Calculated properties

Formula  System  Functional  Remark  ⁶⁹Ga isotropic hyperfine coupling [MHz]  Anisotropic part (A∥ − a_iso)/2 of the ⁶⁹Ga hyperfine interaction [MHz]
GaN  As–Ca complex (AsN–CaGa), charge 0, spin 1/2, about C3v symmetry, nucleus: Ga with 3 N at 1.91 to 1.95 Å and 1 As at 2.28 Å, 2.28 Å from the atom with the most spin, mean of 3 alike  hybrid DFT (HSE06)  the isotropic part lacks core polarization  -51.7  2.56